CdZnSiO₄ (space group Cm, No. 8), neutral missing Cd atom (6-fold site), 28-atom supercell / BLYP+D3 / largest atomic spin magnetic moment 0.262 μ_B
Li2MnZrSe4 (space group P2/m) / HSE06 (remark: not the ground state) / largest atomic spin magnetic moment 4.591 μ_B
(001)-oriented NiVO₄ surface (space group C2/m, No. 12), 12.0 Å slab / HSE06 / largest atomic spin magnetic moment 1.031 μ_B
MgCu2SiS4 (space group Pmn21), Re substituting for Cu, 1 in 8 / r2SCAN (remark: doubtful: differences from other cells or methods may come from unequal k-meshes, smearings or other settings) / largest atomic spin magnetic moment 0.893 μ_B
NaFeSe₂O₈ (space group C2/m, No. 12) / r2SCAN / largest atomic spin magnetic moment 4.069 μ_B
V2Se3 (space group P-1), (001) surface, 7.8 Å film / r2SCAN (remark: not the ground state) / largest atomic spin magnetic moment 2.194 μ_B
Cs₂CdNiF₆ (space group Fm3̄m, No. 225) / PBEsol (remark: not the ground state) / largest atomic spin magnetic moment 1.670 μ_B
W₂SSe₂Te (space group P3m1, No. 156), neutral missing W atom (next to 3 Se and 3 Te), 24-atom supercell / DD-r²SCANH / largest atomic spin magnetic moment 0.000 μ_B
FeTa₂O₆ (space group C2/m, No. 12) / MS0 / largest atomic spin magnetic moment 3.662 μ_B [experimental value: FeTa2O6 (P42/mnm): ordered moment = 4.08 μB (for Fe)]
GdInO₃ (space group P6₃cm, No. 185), Pb dopant on an In site, site fraction 1/6 / M06-SX (remark: doubtful) / largest atomic spin magnetic moment 6.890 μ_B
(111)-oriented L12 MnPd₃ surface (space group Pm3̄m, No. 221), 4.4 Å slab / r2SCAN / largest atomic spin magnetic moment 4.225 μ_B
MnCr₂TaO₈ (space group Cmmm, No. 65) / HSE06 (remark: not the ground state) / largest atomic spin magnetic moment 2.853 μ_B
K2NaAg3C6N6 (space group P-31m), neutral N vacancy, 36-atom cell / r²SCAN+rVV10 (remark: doubtful: differences from other cells or methods may come from unequal k-meshes, smearings or other settings) / largest atomic spin magnetic moment 1.666 μ_B
Cs2NaCrF6 (space group Fm-3m), (110) surface, 6.1 Å film / r²SCAN+rVV10 / largest atomic spin magnetic moment 2.504 μ_B
KAgReBr₃Cl₃ (space group P1, No. 1) / HSE06 / largest atomic spin magnetic moment 2.616 μ_B / ΔH_mix relative to KAgReCl₆ (P312) and KAgReBr₆ (P312) -1.493 meV/atom
scheelite-type SrMoO₄ (space group I4₁/a, No. 88), H dopant on an O site, 6.25% H doping / r2SCAN (remark: doubtful: differences from other cells or methods may come from unequal k-meshes, smearings or other settings) / largest atomic spin magnetic moment 0.448 μ_B
Ba₃CaRu₄O₁₂ (space group Amm2, No. 38) / PBEsol (remark: doubtful) / largest atomic spin magnetic moment 1.115 μ_B
U3O8 (space group Cmmm), (100) surface, 3.5 Å film / HSE06 / largest atomic spin magnetic moment 0.849 μ_B
(110)-oriented K₂MnHgCl₆ surface (space group P1̄, No. 2), 14.4 Å slab / PBEsol (remark: not the ground state) / largest atomic spin magnetic moment 4.220 μ_B
CsTiTe₂ (space group C2/c, No. 15) / PBEsol / largest atomic spin magnetic moment 0.878 μ_B
inverse spinel NiFe₂O₄ (space group Imma, No. 74) / r2SCAN / largest atomic spin magnetic moment 4.104 μ_B [experimental value: NiFe2O4 (Fd-3m): ordered moment = 4.73 μB (for Fe, octahedral site, neutron diffraction)]
Ni2P2O7 (space group C2/m), (110) surface, 9.9 Å film / PBEsol (remark: not the ground state) / largest atomic spin magnetic moment 1.635 μ_B
(112̄0)-oriented TlCrVI₆ surface (space group P312, No. 149), 7.1 Å slab / TASK / largest atomic spin magnetic moment 3.862 μ_B
Ruddlesden–Popper Sr₄Cr₃O₁₀ / HSE06 (remark: not the ground state) / largest atomic spin magnetic moment 1.812 μ_B